Ag5Au2Ga2 (space group C2/m) by r2SCAN -> shear modulus 19.0 GPa, Young's modulus 53.5 GPa, Poisson ratio 0.41, density 11.1 g/cm³, hydrostatic bulk modulus 97.3 GPa, universal anisotropy index 4.9
ScPd₆In₅ (space group #65) by r2SCAN -> shear modulus 37.4 GPa, Young's modulus 103 GPa, Poisson ratio 0.37, density 9.98 g/cm³, hydrostatic bulk modulus 133 GPa, universal anisotropy index 2.1
Ca₄Ni₂Zn₃ (space group #12) by r2SCAN -> shear modulus 21.4 GPa, Young's modulus 54.7 GPa, Poisson ratio 0.28, density 3.89 g/cm³, hydrostatic bulk modulus 40.0 GPa, universal anisotropy index 1.1
V₄BC₂ (space group #63) by r2SCAN -> shear modulus 164 GPa, Young's modulus 410 GPa, Poisson ratio 0.25, density 5.76 g/cm³, hydrostatic bulk modulus 274 GPa, universal anisotropy index 0.18
Sr₃Pd₂P₄ (space group #12) by r2SCAN -> shear modulus 43.6 GPa, Young's modulus 110 GPa, Poisson ratio 0.26, density 5.13 g/cm³, hydrostatic bulk modulus 73.8 GPa, universal anisotropy index 0.21
Nb₃PSe₃ (space group #176) by r2SCAN -> shear modulus 55.7 GPa, Young's modulus 137 GPa, Poisson ratio 0.23, density 6.14 g/cm³, hydrostatic bulk modulus 83.9 GPa, universal anisotropy index 0.22
IrSF (space group #156) by r2SCAN+rVV10 -> shear modulus 39.5 GPa, Young's modulus 98.4 GPa, Poisson ratio 0.25, density 8.85 g/cm³, hydrostatic bulk modulus 43.4 GPa, universal anisotropy index 4.6
Na(O₂)₄ (space group #166) by r2SCAN -> shear modulus 7.3 GPa, Young's modulus 18.5 GPa, Poisson ratio 0.27, density 1.86 g/cm³, hydrostatic bulk modulus 13.5 GPa, universal anisotropy index 0.81